Calculated properties

LDA on r²SCAN geometries predicts that the 3-layer microtwin on (111) in cubic Al (space group Fm3̄m, no. 225) (for the pair of bounding faces) (remark: not checked against measurements) has a fault energy per unit area of 117 mJ/m².
HSE06 on r²SCAN geometries gives InAs:Si (F-43m, [Si] = 1.1×10²¹ cm⁻³, 6.25% of the In sublattice) (periodic impurity array (q = 0), undoped r2SCAN+rVV10 latt. params., w/o SOC) (remark: this method missed its lab check) a rigid-band blue shift of the absorption edge of the undoped host at the same electron density of 1.615 eV, an optical effective mass for the same electron doping modeled by a rigid Fermi-level shift in the undoped host of 0.248 m_e and an unscreened plasma energy of the undoped host in the rigid-band approximation at the same electron concentration of 2.48 eV.